DFT results

Task: estimate the PET-OMat-S (machine-learned potential) result for Mg3Hg2Se3Te2 (space group Cm).
Answer: bulk elastic modulus 39 GPa

Task: estimate the HSE06 result for Hg2SeS (space group Cmmm).
Answer: volume 29 Å3/atom

Task: estimate the LDA result for SnHfO3 (space group R-3c).
Answer: volume 13 Å3/atom

Q: What does GGA-PBEsol give for thortveitite-type scandium pyrogermanate (space group C2/m) (-1.5% equibiaxial strain in (100))?
A: The energy relative to the unstrained structure is 3.109 meV per atom and the half-trace of the in-plane stress tensor (compression negative) is -2.677 GPa.

Task: estimate the r2SCAN+D3(BJ) result for cinnabar-type mercury selenide (+1.5% equibiaxial strain in (11-20)).
Answer: lowest zone-center optical phonon frequency (negative if imaginary) 29.12 1/cm

Q: What does HSE06 give for CaMnF6 (space group R-3) (-4.5% uniaxial strain along [0001], other dimensions held) (remark: without LO-TO splitting)?
A: The maximum zone-center phonon frequency (no LO-TO splitting) is 655 1/cm.

Q: What does HSE06 give for La2OCl (space group R-3m)?
A: The c13 is 46.04 GPa, the c33 is 87.56 GPa, the c44 is 58.90 GPa, the ν (Hill average) is 0.231, the longitudinal sound speed in the polycrystalline material is 4.410 km/s and the S-wave velocity of the polycrystalline material is 2.608 km/s.

Task: estimate the HLE16 result for Ag2Zn2AlGaTe6 (space group P1) (1.5 GPa).
Answer: calculated direct band gap 0.982 eV

Q: What does HSE03 give for La2NiTe (space group R-3m)?
A: The average DOS within approximately ±0.2 eV of the Fermi level is 0.365 states/eV per atom and the ⟨v_F⟩ is 2.358 10⁵ m/s.

Task: estimate the LDA result for RaAlO6I (space group P312).
Answer: bulk elastic modulus 106 GPa

Q: What does GGA-PBEsol give for CdGaAlSTe2Se (space group P1)?
A: The formation energy is -0.5 eV atom⁻¹.

Task: estimate the DD-r2SCANH result for Rb3ClBr2 (space group P-3m1).
Answer: calculated electronic band gap 7.5 eV